HSE06 on r2SCAN+rVV10 geometries predicts that a free-standing (100) film of 6 cation layers cut from polar orthorhombic (Pca21) Hf0.5Zr0.5O2 (polar axis c, Hf and Zr in alternate planes, with 1 HCl taken up on each face per 26 Å² cell) (remark: not checked against measurements; the bare film is only metastable; sensitive to the arrangement of H) has an ionization potential change ΔI compared with the bare slab (bulk valence band top to vacuum level, both faces averaged) of 0.57 eV.
r2SCAN+rVV10 gives a freestanding (011)-oriented HfO2 thin film 8 cation layers thick, cut from the ferroelectric orthorhombic Pca2_1 phase (bulk P ∥ c, 1×2 cell, 1 × [F⁻(ads) on the +P face, substitutional F_O on the −P face] per 74 Å² cell) (remark: not checked against measurements; the bare film is only metastable) an ionization potential change ΔI compared with the bare slab (bulk valence band top to vacuum level, both faces averaged) of 1.13 eV.
r2SCAN+rVV10 gives a freestanding (011)-oriented ZrO2 thin film 6 cation layers thick, cut from the ferroelectric orthorhombic Pca2_1 phase (polar axis ∥ c, H2O adsorbed on both sides (3 per side per 38 Å² cell), the positive side losing 1 H⁺ per cell to the negative side) (remark: not checked against measurements; the bare film is only metastable; some molecules are loosely bound and turn easily; sensitive to the arrangement of H) an ionization potential change ΔI compared with the bare slab (bulk valence band top to vacuum level, both faces averaged) of -0.02 eV.
one-shot HSE06 on r2SCAN+rVV10 orbitals and geometries gives a free-standing (110)-cut membrane of rutile-structured GeO2 (P42/mnm) comprising 4 cationic layers (2×1 slab model with a 36 Å² cross section, 2 HCl added to each of its two faces) (remark: not checked against measurements; sensitive to the arrangement of H) an ionization potential change ΔI compared with the bare slab (bulk valence band top to vacuum level, both faces averaged) of -0.65 eV.